Simulation summary

- individual Ir adatom on Ru(0001) at +1.5% (tensile) in-plane biaxial strain: r²SCAN+rVV10 (remark: not checked against measurements) adatom migration barrier for hopping in the most favorable direction 0.609 eV
- a single Ir adatom on Cu(110) under 1.5% of biaxial tension: PBEsol (remark: not checked against measurements; the adatom is metastable, as it's lower once it enters or rearranges the surface) adatom migration barrier for hopping in the most favorable direction 0.542 eV, second-lowest directional hopping barrier for surface diffusion 2.361 eV, surface exchange barrier 0.321 eV
- isolated Cu atom adsorbed on W(110) covered by two pseudomorphic Mo overlayers: RPBE (remark: not checked against measurements; the added element's arrangement is assumed) adatom migration barrier for hopping in the most favorable direction 0.194 eV
- a single Cu adatom on Mo(110) with Ir in a quarter of its top layer: r²SCAN+rVV10 (remark: not checked against measurements; the added element's arrangement is assumed) adatom migration barrier for hopping in the most favorable direction 0.462 eV
- isolated Pt adatom on Pt(110): RPBE (remark: the same calculation in r2SCAN+rVV10 missed its lab check on barriers) adatom migration barrier for hopping in the most favorable direction 0.925 eV, second-lowest directional hopping barrier for surface diffusion 1.379 eV, surface exchange barrier 0.744 eV
- single Ir adatom on a pseudomorphic Ru bilayer on Ir(111): PBEsol (remark: not checked against measurements; the added element's arrangement is assumed) adatom migration barrier for hopping in the most favorable direction 0.631 eV
- a single Mo adatom on Co(0001) with Mg in a quarter of its top layer: RPBE (remark: not checked against measurements; the adatom is metastable, as it's lower once it enters or rearranges the surface; the added element's arrangement is assumed) adatom migration barrier for hopping in the most favorable direction 1.396 eV
- a single Rh adatom on Rh(111) with a quarter monolayer of O: RPBE (remark: not checked against measurements; the added element's arrangement is assumed) adatom migration barrier for hopping in the most favorable direction 0.419 eV
- lone Ni ad-atom directly on TiN(100), with no layer in between: rev-vdW-DF2 (remark: the same calculation in r2SCAN+rVV10 missed its lab check on barriers) adatom migration barrier for hopping in the most favorable direction 0.403 eV
- single W atom adsorbed on Ta(110): RPBE (remark: the same calculation in r2SCAN+rVV10 missed its lab check on barriers) adatom migration barrier for hopping in the most favorable direction 0.766 eV
- a single Re adatom on Re(0001): r²SCAN+rVV10 (remark: this method missed its lab check on barriers) adatom migration barrier for hopping in the most favorable direction 0.480 eV
- single Co atom adsorbed on Au(111): PBEsol (remark: the same calculation in r2SCAN+rVV10 missed its lab check on barriers) adatom migration barrier for hopping in the most favorable direction 0.115 eV
- a single Ru adatom on bare wurtzite ZnO(10-10): PBEsol (remark: the same calculation in r2SCAN+rVV10 missed its lab check on barriers; a lower route may have been missed; the adatom is metastable, as it's lower once it enters or rearranges the surface; it may sink or react before it hops; assumes that the spin changes freely along the path; functionals disagree on its spin) adatom migration barrier for hopping in the most favorable direction 0.420 eV, second-lowest directional hopping barrier for surface diffusion 1.267 eV
- a single Cu adatom on Ti(0001) under 1.5% of biaxial tension: PBEsol (remark: not checked against measurements) adatom migration barrier for hopping in the most favorable direction 0.029 eV
- single Zr adatom on a MoS2 monolayer: r²SCAN+rVV10 (remark: this method missed its lab check on barriers; the adatom is metastable, as it's lower once it enters or rearranges the surface; it may sink or react before it hops; assumes that the spin changes freely along the path) adatom migration barrier for hopping in the most favorable direction 0.660 eV
- a single Mn adatom on Si(111), with one H on each top Si atom: rev-vdW-DF2 (remark: the same calculation in r2SCAN+rVV10 missed its lab check on barriers; the adatom is metastable, as it's lower once it enters or rearranges the surface) adatom migration barrier for hopping in the most favorable direction 0.265 eV